Calculated properties

1. c-BN, Cu on B's site, net spin 2 μB at charge 0 and 1 μB at charge -1, in a metastable form at charge 0: DD-r²SCAN (remark: the carrier changes its orbital on the way; from an extrapolated curve; such barriers missed their lab check, and real ones can be far lower) classical capture barrier from the configuration-coordinate curves (hole capture at charge -1) 1.92 eV